Q: What does HSE give for Cs substituting for Rb in Rb2MnBr4 (space group I4/mmm) (1 in 8)?
A: The calculated widest DOS gap near the Fermi level EF is 4.549 eV, the calculated energy separation between the highest filled and lowest empty states is 4.549 eV, the total spin moment per cell is 0.000 Bohr magnetons and the largest local spin magnetic moment μ_spin is 4.619 Bohr magnetons.

Q: What does HSE12s give for the monoclinic RbNaCdO₂(001) surface (space group C2/c) (thickness t = 9.6 Å)?
A: The VBM depth below vacuum is 4.25 eV.

Task: estimate the HSE result for monoclinic FePd₄Co₂Pt₂ (space group C2/m).
Answer: magnetic moment per atom 1.12 μ_B/atom

Task: estimate the r²SCAN result for neutral interstitial carbon (Cᵢ) in monoclinic LaAg₈Zn₄ (space group C2/m) (supercell size: 26 atoms).
Answer: mean density of states in a window of roughly ±0.4 eV centred on EF 0.342 states/eV per atom

Task: estimate the PET-OMAD-S (machine-learned potential) result for tetragonal MgIrZn (space group I4mm).
Answer: elastic constant C44 84.71 GPa, Poisson's ratio (Voigt–Reuss–Hill average) 0.282, speed of sound (longitudinal, polycrystalline) 4.237 km/s, polycrystalline transverse sound velocity 2.335 km/s and Debye characteristic temperature from elastic data 316.3 K

Q: What does PBEsol+DMFT give for a neutral lead-site vacancy (VPb) in monoclinic CaRuPb₂O₆ (space group P2₁/c) (supercell size: 40 atoms)?
A: The largest local d moment surviving at long times in the paramagnet is 1.152 Bohr magnetons and the largest unscreened (instantaneous) d-shell local moment is 1.969 Bohr magnetons.

Task: estimate the mBEEF result for a substitutional gallium impurity at the silicon site (GaSi) in cubic CaPtSi (space group P2₁3) (substituted fraction x = 1/16).
Answer: mean density of states in a window of roughly ±0.4 eV centred on EF 0.282 states/eV per atom

Task: estimate the PET-OMAD-S (machine-learned potential) result for the tetragonal WGe₂(101) surface (space group I4/mmm) (thickness t = 15.3 Å).
Answer: surface energy per unit area 1.72 J/m^2

Task: estimate the optB86b-vdW result for Co2AgAl4 (space group R-3m) (remark: doubtful: it includes the strain energy of another functional's geometry).
Answer: E_f -0.19 eV/atom

Q: What does r²SCAN give for a substitutional vanadium impurity at the tantalum site in monoclinic TaAu₄ (space group C2/m) (substituted fraction x = 1/6)?
A: The mean density of states in a window of roughly ±0.4 eV centred on EF is 0.578 states/eV per atom, the DOS spin polarization near EF is 14.28 %, the total spin moment per cell is 3.39 Bohr magnetons and the largest local spin magnetic moment μ_spin is 2.493 Bohr magnetons.

Q: What does HSE give for Sn2Se3 (space group Cc)?
A: The calculated widest DOS gap near the Fermi level EF is 1.355 eV and the calculated energy separation between the highest filled and lowest empty states is 1.355 eV.

Task: estimate the rev-vdW-DF2 result for a sheet of Ac2SiBr2 (space group P-3m1) (3 layers).
Answer: VBM depth below vacuum 4.79 eV

Task: estimate the HSE result for orthorhombic BaSrMgAs₂ (space group Cmc2₁).
Answer: V/N 30.6 A^3/atom

Task: estimate the r²SCAN result for the tetragonal RbK₂OsO₄(100) surface (space group I-4m2) (thickness t = 15.8 Å).
Answer: largest local spin magnetic moment μ_spin 0.460 Bohr magnetons

Task: estimate the GGA-PBEsol result for tetragonal Ca₂Ag₂CoO₂S₂ (space group I4/mmm) (remark: doubtful).
Answer: largest local spin magnetic moment μ_spin 1.716 Bohr magnetons

Q: What does r²SCAN give for tetragonal ScHfBi (space group P4/nmm)?
A: The cell length a is 4.309 angstrom, the lattice parameter c is 7.807 angstrom, the mass density is 9.908 g/cc, the average nearest-neighbor distance ⟨dNN⟩ is 3.031 angstrom and the mean bond length at the Bi site for 9-fold coordination is 3.083 angstrom.